Computed values

r2SCAN meta-GGA run on Pt3Ni4(11-20) slab (#160), 4.0 Å film finished: E_surf = 2.16 J m-2
r2SCAN meta-GGA run on Ba3Hg10In (#12), V(Ba)^{0} center (18-fold site), 28-atom cell finished: mean radial displacement of the defect's first coordination shell (positive outward) = -0.031 Å, greatest distance moved by any host atom = 0.137 Å